DFT results

Calculations on AuLu<sub>2</sub> (space group Pnma, No. 62) (relaxed using the r2SCAN functional, b the shortest axis and c the longest) with r2SCAN yield a resistivity–mean free path product for transport along a, constant-λ approximation of 44.9 ×10⁻¹⁶ Ω m², a ρ₀λ product along b (constant mean free path approximation) of 25.1 ×10⁻¹⁶ Ω m², a c-axis ρ₀λ figure of merit in the constant-mean-free-path approximation of 36.4 ×10⁻¹⁶ Ω m² and a ρ×λ figure of merit (constant mean free path, from the isotropic average of the conductivity tensor) of 33.5 ×10⁻¹⁶ Ω m².
Calculations on B33 NiHf (space group Cmcm, No. 63) (r²SCAN geometry, a < c < b setting) with r2SCAN + SOC yield a resistivity–mean free path product for transport along a, constant-λ approximation of 11.5 ×10⁻¹⁶ Ω m², a ρ₀λ product along b (constant mean free path approximation) of 15.5 ×10⁻¹⁶ Ω m², a c-axis ρ₀λ figure of merit in the constant-mean-free-path approximation of 17.9 ×10⁻¹⁶ Ω m² and a ρ×λ figure of merit (constant mean free path, from the isotropic average of the conductivity tensor) of 14.5 ×10⁻¹⁶ Ω m².
Calculations on Al<sub>4</sub>NiLu (space group Cmcm, No. 63) (r²SCAN geometry, a < c < b setting) with PBEsol yield a resistivity–mean free path product for transport along a, constant-λ approximation of 11.8 ×10⁻¹⁶ Ω m², a ρ₀λ product along b (constant mean free path approximation) of 35.5 ×10⁻¹⁶ Ω m², a c-axis ρ₀λ figure of merit in the constant-mean-free-path approximation of 14.6 ×10⁻¹⁶ Ω m² and a ρ×λ figure of merit (constant mean free path, from the isotropic average of the conductivity tensor) of 16.5 ×10⁻¹⁶ Ω m².
Calculations on Pt<sub>2</sub>LaB (space group P6<sub>2</sub>22, No. 180) (r2SCAN-optimized geometry) with PBEsol yield a resistivity–mean free path product for transport along a, constant-λ approximation of 35.9 ×10⁻¹⁶ Ω m², a c-axis ρ₀λ figure of merit in the constant-mean-free-path approximation of 21.2 ×10⁻¹⁶ Ω m² and a ρ×λ figure of merit (constant mean free path, from the isotropic average of the conductivity tensor) of 29.2 ×10⁻¹⁶ Ω m².
With HSE06, we obtain for TlPt<sub>5</sub>As (space group P4/mmm, No. 123) (r2SCAN-optimized geometry) a resistivity–mean free path product for transport along a, constant-λ approximation of 55.9 ×10⁻¹⁶ Ω m², a c-axis ρ₀λ figure of merit in the constant-mean-free-path approximation of 34.4 ×10⁻¹⁶ Ω m² and a ρ×λ figure of merit (constant mean free path, from the isotropic average of the conductivity tensor) of 46.3 ×10⁻¹⁶ Ω m².
Calculations on CrB-type zirconium monosilicide with r2SCAN + SOC (remark: not checked against measurements) yield a resistivity–mean free path product for transport along a, constant-λ approximation of 26.5 ×10⁻¹⁶ Ω m², a ρ₀λ product along b (constant mean free path approximation) of 24.0 ×10⁻¹⁶ Ω m², a c-axis ρ₀λ figure of merit in the constant-mean-free-path approximation of 21.1 ×10⁻¹⁶ Ω m² and a ρλ averaged over directions at constant λ of 23.7 ×10⁻¹⁶ Ω m².
Calculations on C14 Laves phase CaLi<sub>2</sub> (space group P6<sub>3</sub>/mmc, No. 194) (r2SCAN-optimized geometry) with r2SCAN yield a resistivity–mean free path product for transport along a, constant-λ approximation of 12.1 ×10⁻¹⁶ Ω m², a c-axis ρ₀λ figure of merit in the constant-mean-free-path approximation of 17.8 ×10⁻¹⁶ Ω m² and a ρ×λ figure of merit (constant mean free path, from the isotropic average of the conductivity tensor) of 13.6 ×10⁻¹⁶ Ω m².
Calculations on Sn<sub>7</sub>La<sub>3</sub> (space group Cmmm, No. 65) (r²SCAN geometry, a < c < b setting) with PBEsol yield a resistivity–mean free path product for transport along a, constant-λ approximation of 19.4 ×10⁻¹⁶ Ω m², a ρ₀λ product along b (constant mean free path approximation) of 31.6 ×10⁻¹⁶ Ω m², a c-axis ρ₀λ figure of merit in the constant-mean-free-path approximation of 23.6 ×10⁻¹⁶ Ω m² and a ρ×λ figure of merit (constant mean free path, from the isotropic average of the conductivity tensor) of 23.9 ×10⁻¹⁶ Ω m².
With LAK, we obtain for Ir<sub>2</sub>La<sub>3</sub> (space group R-3, No. 148) (r2SCAN-optimized geometry) (remark: the structure isn't fully relaxed) a resistivity–mean free path product for transport along a, constant-λ approximation of 27.8 ×10⁻¹⁶ Ω m², a c-axis ρ₀λ figure of merit in the constant-mean-free-path approximation of 33.9 ×10⁻¹⁶ Ω m² and a ρ×λ figure of merit (constant mean free path, from the isotropic average of the conductivity tensor) of 29.5 ×10⁻¹⁶ Ω m².
Calculations on InPd<sub>2</sub>La<sub>2</sub> (space group P4/mbm, No. 127) (r2SCAN-optimized geometry) with r2SCAN + SOC yield a resistivity–mean free path product for transport along a, constant-λ approximation of 19.2 ×10⁻¹⁶ Ω m², a c-axis ρ₀λ figure of merit in the constant-mean-free-path approximation of 17.6 ×10⁻¹⁶ Ω m² and a ρ×λ figure of merit (constant mean free path, from the isotropic average of the conductivity tensor) of 18.6 ×10⁻¹⁶ Ω m².
Calculations on Ga<sub>13</sub>Nb<sub>5</sub> (space group Cmmm, No. 65) (structure optimized with r2SCAN, axes chosen so that b > a > c) with HSE06 yield a resistivity–mean free path product for transport along a, constant-λ approximation of 27.4 ×10⁻¹⁶ Ω m², a ρ₀λ product along b (constant mean free path approximation) of 48.8 ×10⁻¹⁶ Ω m², a c-axis ρ₀λ figure of merit in the constant-mean-free-path approximation of 20.6 ×10⁻¹⁶ Ω m² and a ρ×λ figure of merit (constant mean free path, from the isotropic average of the conductivity tensor) of 28.4 ×10⁻¹⁶ Ω m².
Calculations on Cu<sub>3</sub>Pt (space group Pm-3m, No. 221) with LAK (remark: not checked against measurements) yield a ρ₀λ product (constant mean free path approximation) of 8.79 ×10⁻¹⁶ Ω m².
Calculations on Nb<sub>2</sub>Se (space group C2/m, No. 12) (structure optimized with r2SCAN, axes chosen so that a > c > b) with r2SCAN yield a ρ×λ figure of merit (constant mean free path, from the isotropic average of the conductivity tensor) of 25.6 ×10⁻¹⁶ Ω m².
With PBEsol, we obtain for ZnNi<sub>3</sub>B<sub>2</sub> (space group C2/m, No. 12) (structure optimized with r2SCAN, axes chosen so that a > c > b) a ρ×λ figure of merit (constant mean free path, from the isotropic average of the conductivity tensor) of 14.4 ×10⁻¹⁶ Ω m².
Calculations on PdPb2 (space group I4/mcm) (r2SCAN structure) with PBEsol yield a resistivity–mean free path product for transport along a, constant-λ approximation of 11.7 ×10⁻¹⁶ Ω m², a c-axis ρ₀λ figure of merit in the constant-mean-free-path approximation of 13.6 ×10⁻¹⁶ Ω m² and a ρ×λ figure of merit (constant mean free path, from the isotropic average of the conductivity tensor) of 12.2 ×10⁻¹⁶ Ω m².
Calculations on PbAu<sub>5</sub>K<sub>3</sub> (space group Imma, No. 74) (r²SCAN geometry, a < c < b setting) with HSE06 yield a resistivity–mean free path product for transport along a, constant-λ approximation of 25.7 ×10⁻¹⁶ Ω m², a ρ₀λ product along b (constant mean free path approximation) of 83.7 ×10⁻¹⁶ Ω m², a c-axis ρ₀λ figure of merit in the constant-mean-free-path approximation of 60.7 ×10⁻¹⁶ Ω m² and a ρ×λ figure of merit (constant mean free path, from the isotropic average of the conductivity tensor) of 44.6 ×10⁻¹⁶ Ω m².
Calculations on InAu<sub>2</sub>Lu<sub>2</sub> (space group P4/mbm, No. 127) (r2SCAN-optimized geometry) with PBEsol yield a resistivity–mean free path product for transport along a, constant-λ approximation of 25.1 ×10⁻¹⁶ Ω m², a c-axis ρ₀λ figure of merit in the constant-mean-free-path approximation of 9.04 ×10⁻¹⁶ Ω m² and a ρ×λ figure of merit (constant mean free path, from the isotropic average of the conductivity tensor) of 15.8 ×10⁻¹⁶ Ω m².
Calculations on CuAu-type IrNb with PBEsol (remark: not checked against measurements; the lattice has imaginary phonons at 295 K in one or more functionals) yield a resistivity–mean free path product for transport along a, constant-λ approximation of 5.55 ×10⁻¹⁶ Ω m², a c-axis ρ₀λ figure of merit in the constant-mean-free-path approximation of 6.04 ×10⁻¹⁶ Ω m² and a ρλ averaged over directions at constant λ of 5.70 ×10⁻¹⁶ Ω m².
With r2SCAN, we obtain for A15 OsMo<sub>3</sub> (r2SCAN-optimized geometry) a ρ₀λ product (constant mean free path approximation) of 8.15 ×10⁻¹⁶ Ω m².
With r2SCAN + SOC, we obtain for Tl<sub>2</sub>Li<sub>5</sub> (space group R-3m, No. 166) (r2SCAN-optimized geometry) a resistivity–mean free path product for transport along a, constant-λ approximation of 13.3 ×10⁻¹⁶ Ω m², a c-axis ρ₀λ figure of merit in the constant-mean-free-path approximation of 17.0 ×10⁻¹⁶ Ω m² and a ρ×λ figure of merit (constant mean free path, from the isotropic average of the conductivity tensor) of 14.3 ×10⁻¹⁶ Ω m².
With LAK, we obtain for AuSrSi<sub>3</sub> (space group I4mm, No. 107) (r2SCAN-optimized geometry) a resistivity–mean free path product for transport along a, constant-λ approximation of 13.9 ×10⁻¹⁶ Ω m², a c-axis ρ₀λ figure of merit in the constant-mean-free-path approximation of 54.6 ×10⁻¹⁶ Ω m² and a ρ×λ figure of merit (constant mean free path, from the isotropic average of the conductivity tensor) of 18.4 ×10⁻¹⁶ Ω m².
With HSE06, we obtain for orthorhombic platinum dibismuthide (r2SCAN-optimized geometry with lattice parameters a < b < c) (remark: without dispersion, so weakly bound layers or chains may lie too far apart) a resistivity–mean free path product for transport along a, constant-λ approximation of 46.0 ×10⁻¹⁶ Ω m², a ρ₀λ product along b (constant mean free path approximation) of 42.8 ×10⁻¹⁶ Ω m², a c-axis ρ₀λ figure of merit in the constant-mean-free-path approximation of 39.0 ×10⁻¹⁶ Ω m² and a ρ×λ figure of merit (constant mean free path, from the isotropic average of the conductivity tensor) of 42.4 ×10⁻¹⁶ Ω m².
Calculations on InCuPt<sub>2</sub> (space group P4/mmm, No. 123) with TASK (remark: not checked against measurements) yield a resistivity–mean free path product for transport along a, constant-λ approximation of 17.5 ×10⁻¹⁶ Ω m², a c-axis ρ₀λ figure of merit in the constant-mean-free-path approximation of 11.2 ×10⁻¹⁶ Ω m² and a ρλ averaged over directions at constant λ of 14.7 ×10⁻¹⁶ Ω m².
Calculations on CoLuGe<sub>2</sub> (space group Cmcm, No. 63) (r²SCAN geometry, a < c < b setting) with r2SCAN yield a resistivity–mean free path product for transport along a, constant-λ approximation of 11.3 ×10⁻¹⁶ Ω m², a ρ₀λ product along b (constant mean free path approximation) of 37.5 ×10⁻¹⁶ Ω m², a c-axis ρ₀λ figure of merit in the constant-mean-free-path approximation of 8.83 ×10⁻¹⁶ Ω m² and a ρ×λ figure of merit (constant mean free path, from the isotropic average of the conductivity tensor) of 13.1 ×10⁻¹⁶ Ω m².